Q: What does r2SCAN+rVV10 give for P42/nmc-phase HfO₂ whose cation sites are 12.5% Gd and whose O sites are 3.12% vacant, the vacancies compensating the dopant (cell and ions relaxed to zero stress, single Hf₂₈Gd₄O₆₂ SQS cell) (remark: the tetragonal cell is distorted, and is tetragonal only on average)?
A: The Bader charge of Gd (average) is 2.22 e, the Bader charge of Hf (average) is 2.73 e and the Bader charge of O (average) is -1.38 e.

Task: estimate the r2SCAN+rVV10 result for gadolinium-doped ZrO₂ in the polar Pca2_1 phase, Gd on 12.5% of cation sites with compensating V_O on 3.12% of O sites (cell and ions relaxed to zero stress, single Zr₂₈Gd₄O₆₂ SQS cell) (remark: a more distorted form of the stress-free polar phase is lower).
Answer: Bader charge of Gd (average) 2.21 e, Bader charge of Zr (average) 2.68 e and Bader charge of O (average) -1.35 e

Task: estimate the r2SCAN+rVV10 result for monoclinic (P21/c) HfO2 with Gd on 6.25% of the cation sites, Ti on 3.12% of the cation sites and compensating vacancies on 1.56% of the O sites (stress-free, one quasi-random Hf29Gd2TiO63 cell).
Answer: Bader charge of Gd (average) 2.20 e, Bader charge of Hf (average) 2.72 e, Bader charge of Ti (average) 2.31 e and Bader charge of O (average) -1.36 e

Task: estimate the r2SCAN+rVV10 result for the tetragonal (P42/nmc) phase of ZrO₂ with cation-site Gd on 6.25% of cation sites and anion-site F on 3.12% of anion sites (cell and ions relaxed to zero stress, single Zr₃₀Gd₂O₆₂F₂ SQS cell).
Answer: Bader charge of Gd (average) 2.23 e, Bader charge of Zr (average) 2.70 e, Bader charge of O (average) -1.35 e and Bader charge of F (average) -0.81 e